First-principles data

## clean (110) surface of GaAs, surface As atom (bonded to 2 Ga, and to O of the adsorbate; 0.2 Å above the adsorbate-free surface's top heavy atom) beside adsorbed atomic O, θ = 0.74 nm⁻²
PBEsol ΔSCF on r²SCAN+rVV10 geometries results
remark: its lab check passed, but had no case like this; a bond of the surface opens
XPS chemical shift of As 3d5/2 from the substrate component: 0.51 eV